Simulation summary

[r²SCAN+U+rVV10] CuSiO3 [P63/m], (13-40) surface (remark: perhaps lowered by a distortion): surface energy σ = 0.20 J/m2
[r²SCAN] AcInGe [Cmcm], (010) surface: surface energy σ = 0.66 J/m2